DFT (r2SCAN) gives Bi on Ge's site next to interstitial H in diamond-cubic Ge in Fd-3m (at the measured lattice, charge 0, C3v symmetry, local vibrational mode: the highest of 2, mainly a stretch of Ge-H) (remark: the cell may be too small) a change in harmonic wavenumber upon deuteration at the defect's H site of -525.5 cm⁻¹ and a H/D wavenumber ratio in the harmonic approximation on deuteration of the defect of 1.407. DFT (r2SCAN) gives a H–Mg defect pair (H_{i}–Mg_{Hf}) in HfO2 in Pca2_1 (charge -1, C1 symmetry, local vibrational mode: the highest of 2, mainly a stretch of O-H) a change in harmonic wavenumber upon deuteration at the defect's H site of -995.6 cm⁻¹, a H/D wavenumber ratio in the harmonic approximation on deuteration of the defect of 1.376 and a harmonic wavenumber shift Δν for ¹⁸O-for-¹⁶O substitution at one oxygen atom 0.97 Å from the defect's hydrogen of -11.3 cm⁻¹. DFT (r2SCAN) gives Al on Ga's site next to a vacancy of Ga in wurtzite GaN in P63mc (charge -2, C1 symmetry, local vibrational mode: the 3rd highest of 5 found about its light atoms, in a phonon gap) (remark: its lab check passed, but had no case like this) a change in harmonic vibrational frequency upon ¹⁵N labeling of one ¹⁴N located 1.80 Å from the Al of the defect of -5.4 cm⁻¹. DFT (r2SCAN) predicts that a vacancy–B defect pair (VC–BSi) in 3C-SiC (3C polytype, charge +1, C3v symmetry, local vibrational mode: the only one, mostly of atoms other than the defect's B, 2-fold degenerate, in a phonon gap) (remark: its lab check passed, but had no case like this) has a ¹¹B→¹⁰B isotope shift of the harmonic frequency for the defect's B atom of 1.5 cm⁻¹. DFT (r2SCAN) predicts that a Si–Si defect pair (SiY–SiY) in bixbyite Y2O3 (charge +2, C1 symmetry, local vibrational mode: the 7th highest of 8, mainly a stretch of O-Si) (remark: its lab check passed, but had no case like this) has a harmonic isotope shift for ²⁸Si → ³⁰Si at both Si atoms of the defect of -5.2 cm⁻¹ and a harmonic wavenumber shift Δν for ¹⁸O-for-¹⁶O substitution at one oxygen atom 1.69 Å from the defect's silicon of -20.6 cm⁻¹. DFT (r2SCAN) gives a Si–Ge defect pair (SiZr–GeZr) in baddeleyite (ZrO2) (charge -2, C1 symmetry, local vibrational mode: the highest of 3) (remark: its lab check passed, but had no case like this; the structure may be metastable in r2SCAN) a Δω_harm (²⁸Si→³⁰Si at defect Si) of -11.8 cm⁻¹. DFT (r2SCAN) gives a Si–O defect pair (SiAs–OAs) in ZB GaAs (charge 0, Cs symmetry, local vibrational mode: the 4th highest of 6) a change in harmonic vibrational frequency upon ¹⁸O labeling of the ¹⁶O atom of the defect of -20.3 cm⁻¹. DFT (r2SCAN) gives a H–vacancy defect pair (H_{i}–V_{Ga}) in CuAu-I ordered InGaAs2 (In and Ga in alternate (001) planes (the real alloy is mostly random), charge -2, Cs symmetry, local vibrational mode: the 2nd highest of 3, a bend or wag of H across its bond to As) a change in harmonic wavenumber upon deuteration at the defect's H site of -159.9 cm⁻¹ and a H/D wavenumber ratio in the harmonic approximation on deuteration of the defect of 1.392.